DFT results

Experiment gives ZnSiP2 (I-42d) a static permittivity of 11.2. We ran GGA-PBEsol on chalcopyrite-type ZnSiP₂ and found that its ε(0) is 12.
We ran r²SCAN on the Ce-Sn compound CeSn₃ (Pm3̄m) (remark: in its own antiferromagnetic order) and found that its net magnetic moment μ is 0.0 μ_B/atom.